the reaction OC(O)CC(O)O* → OC(O)CCO* + O* on Ir(100) by r2SCAN+rVV10//rev-vdW-DF2 (remark: not checked against measurements) → reaction energy (each species adsorbed separately) 0.40 eV